Computed values

We ran r2SCAN+rVV10 with HSE06 band edges on P2/c YTaO4(001) on P4/mmm Ca3BN3(110) and found that its E$_v$(YTaO$_4$) - E$_v$(Ca$_3$BN$_3$) is -3.80 eV and its E$_c$(YTaO$_4$) - E$_c$(Ca$_3$BN$_3$) is 0.538 eV.
We ran r2SCAN+rVV10 with HSE06 band edges on LaN (100) with an AlGaN$_2$ (100) [wurtzite (11-20)] overlayer and found that its E$_v$(AlGaN$_2$) - E$_v$(LaN) is -0.706 eV and its E$_c$(AlGaN$_2$) - E$_c$(LaN) is 3.04 eV.
When CaO (100) with a BeS (100) overlayer is calculated with r2SCAN+rVV10 with HSE06 band edges, the E$_v$(BeS) - E$_v$(CaO) is 1.62 eV and the E$_c$(BeS) - E$_c$(CaO) is 0.386 eV.
When MgBr$_2$ (0001) with a KAs (010) overlayer, lattice match 2 is calculated with r2SCAN+rVV10 with HSE06 band edges, the E$_v$(KAs) - E$_v$(MgBr$_2$) is 5.42 eV and the E$_c$(KAs) - E$_c$(MgBr$_2$) is 1.31 eV.
When Fm-3m Rb2Te(110) on Cmcm AgCuS(110), fit 2 is calculated with r2SCAN+rVV10 with HSE06 band edges, the E$_v$(Rb$_2$Te) - E$_v$(AgCuS) is -0.345 eV and the E$_c$(Rb$_2$Te) - E$_c$(AgCuS) is 1.05 eV.
When TaON (111) with a Sb$_2$Se$_3$ (100) overlayer is calculated with r2SCAN+rVV10 with HSE06 band edges, the E$_v$(Sb$_2$Se$_3$) - E$_v$(TaON) is 1.47 eV and the E$_c$(Sb$_2$Se$_3$) - E$_c$(TaON) is -0.262 eV.
When CaS (100) with a Ba$_2$CaWO$_6$ (001) overlayer is calculated with r2SCAN+rVV10 with HSE06 band edges, the E$_v$(Ba$_2$CaWO$_6$) - E$_v$(CaS) is -2.17 eV and the E$_c$(Ba$_2$CaWO$_6$) - E$_c$(CaS) is -1.32 eV.
We ran r2SCAN+rVV10 with HSE06 band edges on SrO (100) with a ZnSiN$_2$ (010) overlayer and found that its E$_v$(ZnSiN$_2$) - E$_v$(SrO) is 1.90 eV and its E$_c$(ZnSiN$_2$) - E$_c$(SrO) is 2.00 eV.
When SrGeTeO$_6$ (11$\bar{2}$0) with a MgAs$_4$ (101) overlayer is calculated with r2SCAN+rVV10 with HSE06 band edges, the E$_v$(MgAs$_4$) - E$_v$(SrGeTeO$_6$) is 3.13 eV and the E$_c$(MgAs$_4$) - E$_c$(SrGeTeO$_6$) is -0.717 eV.
When Fd-3m Si(100) on I41/a BaMoO4(001) is calculated with r2SCAN+rVV10 with HSE06 band edges, the E$_v$(Si) - E$_v$(BaMoO$_4$) is 4.25 eV and the E$_c$(Si) - E$_c$(BaMoO$_4$) is -0.156 eV.
When Cmc21 Gd3GaO6(110) on R-3m RbTmS2(0001) is calculated with r2SCAN+rVV10 with HSE06 band edges (remark: 4f levels left out), the E$_v$(Gd$_3$GaO$_6$) - E$_v$(RbTmS$_2$) is -3.12 eV and the E$_c$(Gd$_3$GaO$_6$) - E$_c$(RbTmS$_2$) is -0.977 eV.
When BaCu$_2$S$_2$ (101) with a trigonal La$_2$O$_3$ (01$\bar{1}$1) overlayer is calculated with r2SCAN+rVV10 with HSE06 band edges, the E$_v$(La$_2$O$_3$) - E$_v$(BaCu$_2$S$_2$) is -2.33 eV and the E$_c$(La$_2$O$_3$) - E$_c$(BaCu$_2$S$_2$) is 0.910 eV.
When TiO$_2$ (101) [I4$_1$/amd] with a CaNb$_2$O$_6$ (100) overlayer is calculated with r2SCAN+rVV10 with HSE06 band edges, the E$_v$(CaNb$_2$O$_6$) - E$_v$(TiO$_2$) is 2.58 eV and the E$_c$(CaNb$_2$O$_6$) - E$_c$(TiO$_2$) is 4.27 eV.
We ran r2SCAN+rVV10 with HSE06 band edges on AgGaTe$_2$ (101) with a CaO$_2$H$_2$ (0001) overlayer and found that its E$_v$(CaO$_2$H$_2$) - E$_v$(AgGaTe$_2$) is -1.04 eV and its E$_c$(CaO$_2$H$_2$) - E$_c$(AgGaTe$_2$) is 4.04 eV.
When Ga$_2$AsP (100) [zincblende (110)] with a CaGeN$_2$ (110) overlayer, lattice match 2 is calculated with r2SCAN+rVV10 with HSE06 band edges, the E$_v$(CaGeN$_2$) - E$_v$(Ga$_2$AsP) is -1.19 eV and the E$_c$(CaGeN$_2$) - E$_c$(Ga$_2$AsP) is 1.06 eV.
When cubic ZnS (100) with a SrBr$_2$ (001) overlayer is calculated with r2SCAN+rVV10 with HSE06 band edges, the E$_v$(SrBr$_2$) - E$_v$(ZnS) is -0.900 eV and the E$_c$(SrBr$_2$) - E$_c$(ZnS) is 1.20 eV.
We ran r2SCAN+rVV10 with HSE06 band edges on P63mc InN(11-20) on R3m BaTiO3(11-20) and found that its E$_v$(InN) - E$_v$(BaTiO$_3$) is 1.70 eV and its E$_c$(InN) - E$_c$(BaTiO$_3$) is -1.28 eV.
We ran r2SCAN+rVV10 with HSE06 band edges on Pbam Bi2Al4O9(100) on P63/mmc WSe2(0001) and found that its E$_v$(Bi$_2$Al$_4$O$_9$) - E$_v$(WSe$_2$) is -0.614 eV and its E$_c$(Bi$_2$Al$_4$O$_9$) - E$_c$(WSe$_2$) is 1.83 eV.
We ran r2SCAN+rVV10 with HSE06 band edges on P2/c InTaO4(010) on R-3 MgPdF6(01-12) and found that its E$_v$(InTaO$_4$) - E$_v$(MgPdF$_6$) is 2.71 eV and its E$_c$(InTaO$_4$) - E$_c$(MgPdF$_6$) is 3.84 eV.
When monoclinic BiVO$_4$ (110) with a MgMoO$_4$ (010) overlayer, lattice match 2 is calculated with r2SCAN+rVV10 with HSE06 band edges, the E$_v$(MgMoO$_4$) - E$_v$(BiVO$_4$) is -0.801 eV and the E$_c$(MgMoO$_4$) - E$_c$(BiVO$_4$) is 1.18 eV.
When TiO$_2$ (101) [I4$_1$/amd] with a cubic ZnS (110) overlayer is calculated with r2SCAN+rVV10 with HSE06 band edges, the E$_v$(ZnS) - E$_v$(TiO$_2$) is 2.08 eV and the E$_c$(ZnS) - E$_c$(TiO$_2$) is 1.89 eV.
We ran r2SCAN+rVV10 with HSE06 band edges on Imma NiFe2O4(011) [spinel (111)] on P63/mmc MoSe2(0001) and found that its E$_v$(NiFe$_2$O$_4$) - E$_v$(MoSe$_2$) is -1.51 eV and its E$_c$(NiFe$_2$O$_4$) - E$_c$(MoSe$_2$) is -0.399 eV.
When Pm-3m KTaO3(110) on Pbam Pb3O4(100) is calculated with r2SCAN+rVV10 with HSE06 band edges, the E$_v$(KTaO$_3$) - E$_v$(Pb$_3$O$_4$) is -0.853 eV and the E$_c$(KTaO$_3$) - E$_c$(Pb$_3$O$_4$) is 0.834 eV.
When MgGeN$_2$ (010) with a tetragonal ZrO$_2$ (100) overlayer is calculated with r2SCAN+rVV10 with HSE06 band edges, the E$_v$(ZrO$_2$) - E$_v$(MgGeN$_2$) is -1.92 eV and the E$_c$(ZrO$_2$) - E$_c$(MgGeN$_2$) is -0.397 eV.